DFT results

compound & system & functional & remark & result \\
\hline
amorphous ternary oxide containing indium and gallium in a mole ratio of 3 to 1 & O atom (bonded to 3 In; 3.83 Å from the defect) at interstitial H (charge -1; as H on metal; nearest metals In at 1.8 Å, In at 2.0 Å, Ga at 2.4 Å, In at 2.9 Å and In at 3.5 Å) & LAK on r2SCAN geometries & such values missed their lab check; a learned potential made the glass; usually not the lowest form at this charge; includes a lasting rearrangement of the glass & quadrupole coupling C_Q of ¹⁷O 5.75 MHz \\
reaction (Cp)* → CHCHCHCHCH* on Rh(111) precovered with 4.0 CO per nm² & cell cross-section 1.01 nm^2 & harmonic transition-state theory on rev-vdW-DF2 & this method missed its lab check on clean surfaces' barriers & log10 of the forward rate constant in s⁻¹ (200 °C) 1.5; log10 of the forward rate constant in s⁻¹ (300 °C) 3.6; log10 of the forward rate constant in s⁻¹ (400 °C) 5.0; log10 of the backward rate constant in s⁻¹ (300 °C) 7.4 \\